DFT results

An O atom (bonded to 2 In and 2 Zn; 2.91 Å from the defect) at an O vacancy holding two H (charge +2; as one H on metal and a hydroxyl; the missing O was bonded to 2 In, 1 Ga and 1 Zn; nearest metals In at 2.2 Å, Zn at 2.2 Å, In at 2.3 Å, Ga at 2.3 Å and In at 3.4 Å) in amorphous In-Ga-Zn-O (In:Ga:Zn = 5:1:3) was studied in r2SCAN (remark: not checked against measurements; a learned potential made the glass; without the cell's charged background, about 0.2 eV higher per unit of positive charge; with the core hole its sign may differ), where its O 1s binding energy shift in the initial-state approximation, relative to the O mean in the pristine film equals 0.18 eV and its initial-state oxygen 1s core-electron binding energy minus that of the same atom without the defect equals 0.11 eV.
An O atom (bonded to 1 Ga and 2 Zn; 1.77 Å from the defect) at interstitial H (charge +1; as a hydroxyl; nearest metals Zn at 2.3 Å, Zn at 2.3 Å, Ga at 2.4 Å, Zn at 2.5 Å and Ga at 3.0 Å) in amorphous GaZnO_x (Ga/Zn = 1/1) was studied in r2SCAN (remark: not checked against measurements; a learned potential made the glass; without the cell's charged background, about 0.2 eV higher per unit of positive charge; with the core hole its sign may differ), where its O 1s binding energy shift in the initial-state approximation, relative to the O mean in the pristine film equals 0.37 eV and its initial-state oxygen 1s core-electron binding energy minus that of the same atom without the defect equals 0.84 eV.